Simulation summary

crystal  symmetry  system  functional  remark  result
TiN (100), bare  -  bis(tert-butylimido)bis(dimethylamido)molybdenum adsorbed on a full inhibitor layer of butanal (bound by butanal → C4H7O* + ½ H2; 5.6 per nm²), 1.78 nm² periodic slab, gas held at 10 Pa  transition-state theory on r²SCAN+rVV10  not checked against measurements; its electronic state is in doubt; with estimated vibrations  lg θ$_{eq}$ for molecular adsorption at 250 °C, with no reactions considered -10.2
NbNiP$_2$  Pnma, #62  r2SCAN cell and atomic positions, with c > a > b  r²SCAN+SOC + Boltzmann transport with a constant mean free path  not checked against measurements  three-axis-averaged transverse orbital Δρ/ρ(0) at Bℓ = 100 T nm (ℓ the mean free path) 3.4 %; three-axis-averaged transverse orbital Δρ/ρ(0) at Bℓ = 1000 T nm (ℓ the mean free path) 80 %; orbital Δρ/ρ (B ∥ I, three-axis average, Bℓ = 100 T nm) 0.75 %; orbital Δρ/ρ (B ∥ I, three-axis average, Bℓ = 1000 T nm) 13 %
wurtzite AlN  P6$_3$mc, #186  nitrogen-hydrogen pair (N$_{i}$–H$_{i}$), charge -1, spin 1/2, about Cs symmetry, nucleus: N with 4 Al at 1.82 to 2.00 Å, 2.34 Å from the atom with the most spin  PBEsol on HSE06 geometries  this charge is never the stable one  ¹⁴N isotropic hyperfine coupling constant 25.2 MHz; ¹⁴N anisotropic hyperfine constant b (A∥ = a + 2b) 6.25 MHz; ¹⁴N quadrupole coupling constant e²qQ/h 0.53 MHz; ∫(ρ↑ − ρ↓) dV over the atom's Voronoi cell 0.126 electrons
adsorbate-free W (110) facet  -  surface W atom (bonded to 2 H and 10 W, and to C of the adsorbate; level with the adsorbate-free surface's top heavy atom) beside reacted Hf(NMe2)4 (split into C8H23HfN4 (on W) and H (on W)), 0.88 nm⁻² coverage  RPBE ΔSCF on r²SCAN+rVV10 geometries  its lab check passed, but had no case like this; other products may be lower  W 4f7/2 core-electron binding energy (CEBE) from E$_F$ on a scale anchored to one measured line 31.31 eV; ΔBE(W 4f7/2) vs. the substrate peak -0.08 eV
corundum (Al$_2$O$_3$)  -  vacancy-carbon pair (VO–CO), charge +1, spin 1/2, about C1 symmetry, nucleus: O with 4 Al at 1.86 to 1.99 Å, 2.67 Å from the atom with the most spin  HSE06 hybrid DFT  -  isotropic part of the ¹⁷O hyperfine tensor -25.5 MHz; anisotropic part b of the ¹⁷O hyperfine interaction (A∥ = a$_{iso}$ + 2b) -5.34 MHz; ¹⁷O quadrupole coupling constant 2.19 MHz; asymmetry of the EFG tensor 0.77; ∫(ρ↑ − ρ↓) dV over the atom's Voronoi cell 0.035 electrons; s-projected spin magnetization within the atom's PAW sphere 0.003 electrons
electron-impact ion-pair formation from gas-phase BCl$_2$(O$_2$CH) yielding BCl$_2$⁺ and O$_2$CH⁻  -  -  B2GP-PLYP-D3(BJ)//ωB97X-D3(BJ)  not checked against measurements  thermodynamic threshold (T = 0 K) 9.39 eV
the gas-phase dissociative ionization e⁻ + AlCl2 → AlCl + Cl⁺ + 2 e⁻  -  -  CCSD(T)//ωB97X-D3(BJ)  not checked against measurements  thermodynamic threshold (T = 0 K) 15.85 eV
acid ionization C$_7$H$_7$N$_2$⁺(aq) ⇌ H⁺(aq) + C$_7$H$_6$N$_2$(aq)  -  ligand, in any protonation state: benzimidazole  ωB97M-V/SMD//B3LYP-D4 with 12 explicit outer waters  the method's mean absolute error on like measurements is 1.1 log units  acidity constant pK_a at 25 °C 5.1; ΔG° of reaction at 25 °C 29.3 kJ mol⁻¹
Y-substituted Ga$_{0.75}$Sc$_{0.25}$N in the zinc blende structure, with an Y cation site fraction of 4.17%  -  cell and ions relaxed to zero stress, single Ga$_{34}$Sc$_{12}$Y$_2$N$_{48}$ SQS cell  HSE06 on r²SCAN+rVV10 geometries  this method missed its lab check  calculated band gap E$_g$ (counting any defect levels) 3.50 eV
4H-SiC  -  phosphorus-carbon pair (PSi–CSi), 4H polytype, charge +1, C1 symmetry, local vibrational mode: the 2nd highest of 7, mostly of atoms other than the defect's C and P, in a phonon gap  r2SCAN meta-GGA  -  fractional contribution to the mode kinetic energy from one C neighbor 1.72 Å from the defect's C 0.24; kinetic-energy fraction of the mode carried by the higher-contributing of 2 C atoms 1.68 Å from the defect's C 0.21; fraction of the mode's kinetic energy on a C atom 1.68 Å from the defect C (smaller fraction of 2 such atoms) 0.10; fractional contribution to the mode kinetic energy from one C neighbor 1.67 Å from the defect's C 0.09; squared amplitude of the normalized mass-weighted eigenvector on a C atom 1.81 Å from the defect P 0.07; squared amplitude of the normalized mass-weighted eigenvector on a C atom 1.82 Å from the defect P 0.05
Ag in place of one Si atom 4.5 Å below the Si-terminated CoSi2(111) surface  -  -  rev-vdW-DF2  this method missed its lab check on pure metals; the thin clean slab is slightly more stable with its upper planes slid  E$_{sub}$ (Ag replacing Si, solid Ag and Si as references) 2.15 eV; segregation energy relative to the equivalent site 6.1 Å below the surface (negative if this site is favored) 0.00 eV
unmodified Cu$_2$O (111) surface  -  ordered monolayer of the thiol C7H8S (R-SH → RS* + H*, R = benzyl, H* on a surface anion), 3-molecule cell, 4.84 molecules/nm²  rev-vdW-DF2  this kind of calculation missed its lab check; such tilts were far too large; a non-stoichiometric surface may be more stable; the molecules pull a cation off the surface, and may etch it  average tail tilt angle from the surface normal 23 deg
electron-attachment-induced C$_2$H$_4$ loss from gas-phase Fe(C$_2$H$_4$)(CO)$_3$ giving Fe(CO)$_3$⁻  -  -  r²SCAN-D4//ωB97X-D3(BJ)  not checked against measurements; a ground state's spin is unsure  thermodynamic threshold (T = 0 K) -0.60 eV
B-substituted Al$_{0.75}$Sc$_{0.25}$N in the zinc blende structure, with a B cation site fraction of 4.17%  -  cell and ions relaxed to zero stress, single Al$_{34}$Sc$_{12}$B$_2$N$_{48}$ SQS cell  r2SCAN meta-GGA  not checked against measurements  a lattice parameter 4.466 angstrom
(2×1) phase of Br-covered Si(001)  -  reaction H2(g) + Br* → H* + HBr(g) (exchange with a surface group; the two bonds swap partners) at a surface Si atom, slab model with a 2.36 nm² lateral cell  r²SCAN+rVV10  -  d(H-Si) of the new bond, product 1.49 angstrom
bare Mo(110)  -  MoCl5 adsorbed on a full inhibitor layer of isopropanol (bound by iPrOH → C3H7O* + ½ H2; 3.9 per nm²), 1.54 nm² cell  transition-state theory on r²SCAN+rVV10  not checked against measurements; the inhibitors move aside, over an unknown barrier; with estimated vibrations  Arrhenius E$_a$ for molecular desorption at 400 °C 4.82 eV; log10 of the frequency factor for molecular desorption in s⁻¹ at 400 °C 18.1; common logarithm of k$_{des}$ in s⁻¹ for the molecularly adsorbed species leaving intact at 250 °C -28.4; common logarithm of k$_{des}$ in s⁻¹ for the molecularly adsorbed species leaving intact at 400 °C -18.1; common logarithm of k$_{des}$ in s⁻¹ for the molecularly adsorbed species leaving intact at 550 °C -11.5
methylated amorphous SiO2 (a model of SiOCH), with 2.8 Si-CH3 and 1.4 OH per nm²  -  reaction [C5H15N2Si]* + Ru(tmm)(CO)3 → [C5H15N2Si]Ru(tmm)(CO)2* + CO (Ru(tmm)(CO)3 = tricarbonyl(trimethylenemethane)ruthenium) at a full inhibitor layer of tris(dimethylamino)(methyl)silane (bound by SiMe(NMe2)3 + H* → SiC5H15N2* + C2H7N; 0.7 per nm²), 1.45 nm² cell  rev-vdW-DF2//r²SCAN+rVV10  not checked against measurements; one patch of a glass that a learned potential made; the slab may have a lower form  reaction energy from the separated reactants to the adsorbed products 0.66 eV; reaction energy between isolated reactants and isolated products 0.86 eV
gaseous Ru(PMe3)  -  name: (trimethylphosphine)ruthenium  r²SCAN-D4//ωB97X-D3(BJ)  the singlet is spin-contaminated, so the true gap is probably about twice this  singlet–triplet electronic energy gap (E$_S$ − E$_T$) 0.11 eV
amorphous InGaZnO4  -  O atom (neighbours Ga at 1.90 Å (which has 3 O), Zn at 2.03 Å (4 O), In at 2.18 Å (6 O), In at 2.64 Å (6 O); 2.86 Å from the defect) at an O vacancy (charge +1; the missing O was bonded to 1 Ga and 2 Zn; nearest metals Ga at 1.7 Å, Zn at 2.1 Å, Zn at 2.4 Å, Ga at 3.2 Å and Ga at 3.4 Å)  HSE06 on r²SCAN geometries  a learned potential made the glass; it may ionize in a larger cell; this form is never the stable one in HSE06  s-projected atomic spin population (PAW sphere) 0.011 electrons; atomic p spin population (PAW sphere) 0.040 electrons
intact In–O bond near the amorphous Al$_2$O$_3$/amorphous In$_3$GaZn$_2$O$_8$ interface  -  3.3 Å into the amorphous In3GaZn2O8 from interface 2, total charge 0, reaction: among the atoms of In-O + HF, a step that breaks Zn-O and O-H and forms Zn-O, Zn-O and O-H  HSE06 + transition-state theory with a kT/h prefactor  one path at one site in one model; a more direct path may be much lower; not checked against measurements  decadic logarithm of the forward rate constant in 1/s, corrected for zero-point energy, at 125 °C 0.4; decadic logarithm of the forward rate constant in 1/s, corrected for zero-point energy, at 400 °C 5.7; log10 of the ZPE-corrected reverse rate constant in s⁻¹ at 125 °C -3.4; log10 of the ZPE-corrected reverse rate constant in s⁻¹ at 400 °C 3.5
RuAl  Pm$\bar{3}$m, #221  freestanding [110]-oriented nanowire, 0.98 nm in diameter,, 24 atoms per unit cell, composition Al$_{12}$Ru$_{12}$  RPBE on rescaled r²SCAN geometries  -  Fermi-level DOS per atom 0.794 states/(eV atom)
interstitial H in amorphous In-Ga-Zn-O with an In:Ga:Zn atomic ratio of 1:2:1  -  simulation cell of 171 atoms, sample ID 5  HISS + transition-state theory with r²SCAN prefactors  a learned potential made the glass; the activation energy is too high, to judge by measurements  lg(D / cm² s⁻¹) at 100 °C for q = +1 -18.4; lg(D / cm² s⁻¹) at 200 °C for q = +1 -14.8; lg(D / cm² s⁻¹) at 300 °C for q = +1 -12.5; lg(D / cm² s⁻¹) at 400 °C for q = +1 -10.9
gaseous Zn(allyl)Me  -  -  PBE0-D3(BJ)  -  molecular dipole moment 0.99 D; orbital energy of the HOMO -6.27 eV; calculated HOMO–LUMO gap 5.86 eV; zero-point correction 274.8 kJ mol⁻¹; S°_298 372 J/(mol K); strongest IR band position (harmonic) 1695 1/cm
wurtzite BeO  -  interstitial hydrogen (H$_{i}$), defect charge of +1  r²SCAN + T-matrix  not checked against measurements; the defect's scattering is probably a little low; a weak resonance can come from the cell's size; rough, as an atom is too loosely held to be harmonic  resonance frequency for phonon scattering 4.1 THz